Compound  Space group  Method  Result
Eu3Ir4Ge4  I-43m  r²SCAN  magnitude of the Ge quadrupole coupling constant 57.1 MHz; highest NQR transition frequency for Ge 9.52 MHz
Ca4SbAs2  I-42d  r2SCAN+rVV10  magnitude of the Sb quadrupole coupling constant 83.6 MHz; highest NQR transition frequency for Sb 25.1 MHz; electric field gradient Vzz at As -5.58 ×10²¹ V/m²; As-site field-gradient asymmetry parameter 0.47; magnitude of the As quadrupole coupling constant 41.9 MHz; highest NQR transition frequency for As 21.7 MHz
Sr-Au-Al compound SrAu4Al4  I4/m  r²SCAN  magnitude of the Al quadrupole coupling constant 4.78 MHz; highest NQR transition frequency for Al 1.28 MHz
Ca3NiAl3Ge2  P-62m  r²SCAN  magnitude of the Ni quadrupole coupling constant 12.7 MHz; highest NQR transition frequency for Ni 6.33 MHz; electric field gradient Vzz at Al -1.77 ×10²¹ V/m²; Al-site field-gradient asymmetry parameter 0.27; magnitude of the Al quadrupole coupling constant 6.29 MHz; highest NQR transition frequency for Al 1.86 MHz
lithium beryllium bromide Li2BeBr4  I-42m  r2SCAN+rVV10  magnitude of the Be quadrupole coupling constant 0.030 MHz; highest NQR transition frequency for Be 0.015 MHz; electric field gradient Vzz at Br 18.1 ×10²¹ V/m²; Br-site field-gradient asymmetry parameter 0.49; magnitude of the Br quadrupole coupling constant 135 MHz; highest NQR transition frequency for Br 70.4 MHz
YNiRuGa2  I-4m2  r²SCAN  magnitude of the Ga quadrupole coupling constant 20.7 MHz; highest NQR transition frequency for Ga 10.7 MHz
BaCa2Ag2In2  R-3m  r²SCAN  magnitude of the Ca quadrupole coupling constant 0.428 MHz; highest NQR transition frequency for Ca 0.092 MHz; electric field gradient Vzz at Ag 9.25 ×10²¹ V/m²; Ag-site field-gradient asymmetry parameter 0.00; electric field gradient Vzz at In -1.02 ×10²¹ V/m²; In-site field-gradient asymmetry parameter 0.00
yttrium cobalt sulfide Y2CoS  Cmcm  r²SCAN  magnitude of the S quadrupole coupling constant 1.44 MHz; highest NQR transition frequency for S 0.767 MHz
Na2Mg2(C2O4)3·2H2O  P21/c  r2SCAN+rVV10  magnitude of the Mg quadrupole coupling constant 5.60 MHz; highest NQR transition frequency for Mg 1.64 MHz
TlAtBr2  R-3m  r2SCAN+rVV10  magnitude of the Br quadrupole coupling constant 282 MHz; highest NQR transition frequency for Br 141 MHz
EuIn2  P63/mmc  r²SCAN  magnitude of the In quadrupole coupling constant 82.9 MHz; highest NQR transition frequency for In 13.8 MHz
strontium copper silicide SrCuSi  P63/mmc  r²SCAN  magnitude of the Cu quadrupole coupling constant 12.2 MHz; highest NQR transition frequency for Cu 6.11 MHz; electric field gradient Vzz at Si -1.95 ×10²¹ V/m²; Si-site field-gradient asymmetry parameter 0.00